## GeF2 (Pnma)
r2SCAN meta-GGA results
bulk modulus: 14 GPa

## AcBO3 (P21/m)
r2SCAN meta-GGA results
bulk modulus: 101 GPa

## KSnCl3 (R3c)
r2SCAN meta-GGA results
bulk modulus: 7 GPa

## CaTi3N4 (C2/m)
r2SCAN meta-GGA results
bulk modulus: 212 GPa

## alpha-BaZr(PO4)2 (C2/m)
r2SCAN meta-GGA results
bulk modulus: 61 GPa

## LiTbW2O8 (P1)
r2SCAN meta-GGA results
bulk modulus: 95 GPa

## ScNiC2 (Amm2)
r2SCAN meta-GGA results
bulk modulus: 183 GPa

## Ba2(BH4)Br3 (R3m)
r2SCAN+rVV10 results
bulk modulus: 29 GPa

## Mg2RhPt (Fm-3m)
DFT (PBEsol) results
bulk modulus: 134 GPa

## RbKSiO3 (P21)
r2SCAN meta-GGA results
bulk modulus: 47 GPa

## ThFe2B6 (Immm), no spin
r2SCAN meta-GGA results
bulk modulus: 257 GPa

## Rb2HfSe3 (C2/c)
r2SCAN+rVV10 results
bulk modulus: 24 GPa

## ErNb4C5 (R-3m)
DFT (PBEsol) results
bulk modulus: 278 GPa

## ZrW2B4 (Immm)
DFT (PBEsol) results
bulk modulus: 313 GPa

## ZnAu2O4 (C2/c)
r2SCAN meta-GGA results
bulk modulus: 123 GPa

## Tl6ZrSi2F18 (P-31m)
r2SCAN meta-GGA results
bulk modulus: 34 GPa

## Mg5InGa (Ima2)
r2SCAN meta-GGA results
bulk modulus: 47 GPa

## LiNO2 (Imm2)
r2SCAN meta-GGA results
bulk modulus: 42 GPa

## ordered TaNiGe0.125Si0.875 (Pm)
r2SCAN meta-GGA results
bulk modulus: 216 GPa

## ordered Na0.5Li1.5ZnCl4 (P1)
r2SCAN+rVV10 results
bulk modulus: 15 GPa

## B1 CsCl
r2SCAN+rVV10 results
bulk modulus: 16 GPa
measured: CsCl (CsCl structure, Pm-3m): bulk modulus 18.27 GPa (298 K, from single-crystal elastic constants)

## NaAgF4 (I4/mcm)
r2SCAN meta-GGA results
bulk modulus: 42 GPa

## CdCl2 (Pnnm)
r2SCAN+rVV10 results
bulk modulus: 41 GPa

## SrTa2Cl12 (I4122), no spin
r2SCAN+rVV10 results
bulk modulus: 13 GPa